| compound | symmetry | case | functional | result |
|---|---|---|---|---|
| monoclinic Cr(BF₄)F₂ | P2/c | - | r2SCAN+U | calculated band gap 3.1 eV |
| rhombohedral BaSiF₆ | R-3m | - | r2SCAN+rVV10 | shear modulus 31 GPa; Young's modulus 81 GPa |
| rhombohedral ordered BaTe₀.₂S₀.₈ | R-3m | - | HSE06 | calculated band gap 2.0 eV |
| orthorhombic Sr₃La₂As₄ | Pnma | non-spin-polarized | r2SCAN | energy of formation -1.5 eV/atom |
| Cu3Au-type VPt₃ | - | - | r2SCAN | bulk modulus 251 GPa |
| monoclinic FeInHf₂O₆ | Pc | - | r2SCAN+U | net moment 0.0 μB/atom |
| 2H-NbSe₂ | - | bands: r2scan | r2SCAN | width W of the frontier d bands 5.34 eV; strongest hopping in the frontier d bands 0.847 eV; spread of the frontier d orbitals' levels 2.25 eV |
| Ba2Ta4Se3S5 | Pm | - | r2SCAN+rVV10 | bulk modulus 70 GPa |